formula, system, method, remark, "Ge segregation energy from the middle of the slab, negative values favourable [eV per Ge]"
"m-Hf₀.₅Zr₀.₅O₂ (001) slab in vacuum (P21/c, 6 cation layers)", "Hf and Zr in alternate planes, 2×1 cell, bare, doped with 1 Ge for Hf per 53 Å² cell, dopants in the second cation layer at the face with the lower vacuum level before doping", r2SCAN+rVV10, this method missed its lab check, -0.086